First-principles data

When an antiparallel two-layer stack with the lower GaS layer on AbbA sites and the upper MgCl2 layer on CbA sites (sites lettered from the bottom, anions in capitals, strained to a common lattice) is calculated with HSE06-D3(BJ) on r2SCAN+rVV10 geometries (remark: not checked against measurements; sensitive to the layer spacing, which this method didn't relax), the E_rel (reference stacking: AbbA BaC) is -0.83 meV per unit cell.
We ran r2SCAN+rVV10 on a bilayer of PtSSe (Se-Pt-S from the bottom) on GaS midway between AbbA BaC and AbbA CbA stacking (sites lettered from the bottom, anions in capitals, strained to a common lattice) (remark: not checked against measurements) and found that its E_rel (reference stacking: AbbA BaC) is 15.82 meV per unit cell, its perpendicular distance between facing atomic planes of neighbouring layers is 3.332 angstrom and its change in electrostatic potential from the bottom vacuum to the top vacuum is -815.6 mV.